Simulation summary

Compound; Space group; Functional; g(E_F) [per eV per atom]
MgMnCu4In2; P4/mmm, tetragonal; r²SCAN; 0.25
Ba2Zn3Al4Si; P-4m2, tetragonal; r²SCAN; 0.32
Mg5Au4Ga; P4/mmm, tetragonal; r²SCAN; 0.29
ScTiCoIr; F-43m; r²SCAN; 0.35
Ti2MoZn; P4/mmm, tetragonal; r²SCAN; 0.92
Hf3GaCN; P-3m1; r²SCAN; 0.30
TaCoAl2; P4/mmm, tetragonal; r²SCAN; 0.45
Y3In2Ga2; C2/m, monoclinic; r²SCAN; 0.63